DFT results

Calculations on Fe2PtPd intermetallic (space group P4/mmm) (ε_biax = +0.8% in the (001) plane) with TPSS yield a density of states within about 0.2 eV of the Fermi energy of 0.698 states/eV per atom, an average Fermi velocity of 4.283 10⁵ m/s, a spin polarisation near the Fermi level of -54.81 % and a maximum spin magnetic moment on a single atom of 3.007 μB.
Calculations on K2SnHfSe4 (potassium tin hafnium selenide) (space group P2/m) with PET-MAD-S 1.6 (machine-learned potential) yield a bulk modulus B_0 of 39 GPa.
With PET-OMAD-S+D3(BJ) (machine-learned potential), we obtain for Cd4Zn2Se3STe2 (space group C2) an isotropic shear modulus μ (Hill approximation) of 13.41 GPa, a polycrystalline Young's modulus (Hill) of 37.28 GPa, a maximum zone-centre phonon frequency ω_max of the modelled cell of 278.5 cm^-1, a ΔE_mix vs. I-4m2 Cd2ZnS2Te and I-4m2 Cd2ZnSe2Te of 1.160 meV per atom, a Poisson's ratio (Voigt–Reuss–Hill average) of 0.390 and a polycrystalline P-wave velocity of 3.590 km s⁻¹.
Calculations on Nb2InB2 (niobium indium boride) (space group Cmmm) with r2SCAN yield a density of states within about 0.2 eV of the Fermi energy of 0.609 states/eV per atom, an intraband plasma frequency ω_p (isotropic average) of 5.396 eV and a directionally averaged resistivity–mean free path product of 9.166 10⁻¹⁶ Ω m².
With PET-OMat-S (machine-learned potential), we obtain for RbKSe (rubidium potassium selenide) (space group F-43m) (remark: without LO-TO splitting) a highest optical phonon frequency at Γ of 103 cm^-1.
With HSE06, we obtain for CsK2InCl6 (cesium potassium indium chloride) (space group R-3) a volume of 35.2 Å3/atom.
With PBEsol, we obtain for PtCuAgSb (platinum copper silver antimonide) (space group F-43m) a volume of 16.6 Å3/atom.
Calculations on Cu2ZnSnS4 (space group I-42m) with optB88-vdW yield a softest optical mode frequency at q = 0 (negative if unstable) of 53.56 cm^-1.
Calculations on InAl2P2As (space group Imm2) with HSE06 yield a theoretical electronic band gap of 1.89 eV.
Calculations on Li2GeSe3 (space group Imm2) with PET-OMAD-S (machine-learned potential) yield a bulk modulus B_0 of 31 GPa.
Calculations on manganese disulphide (MnS2) (space group R-3m) (ε_biax = +3.6% in the (0001) plane) with N12 yield a magnetic moment of 0.99 μB/atom.
Calculations on BiSbSTeSe (space group Cm) (+1% biaxial strain in the (100) plane) with vdW-DF yield a theoretical electronic band gap of 0.38 eV.